Calculated properties

| formula | symmetry | system | theory | remark | result |
|---|---|---|---|---|---|
| wurtzite BeO | P63mc | vacancy of Be next to a vacancy of Be | HSE06 hybrid DFT | v_Be–v_Be(+2) can rearrange into a lower defect; v_Be–v_Be can rearrange into a lower defect | net spin moment (charge +2) 6 μB |
| B3 AlAs | - | vacancy–beryllium complex (Vac_As–Be_Al) | HSE06 hybrid DFT | the host may rearrange around Be_Al–v_As(-2) | net spin moment (charge -2) 0 μB |
| InGaZnO4 | P2/m | Al on Zn's site next to a vacancy of Ga, an ordered alloy | HSE06 hybrid DFT | Al_Zn–v_Ga(-2) can rearrange into a lower defect; Al_Zn–v_Ga can rearrange into a lower defect | net spin moment (charge -2) 0 μB |
| alpha-quartz SiO2 | P3221 | copper–gallium complex (Cu_i–Ga_Si) | HSE06 hybrid DFT | the host may rearrange around Ga_Si–Cu_i(-2) | net spin moment (charge -2) 0 μB |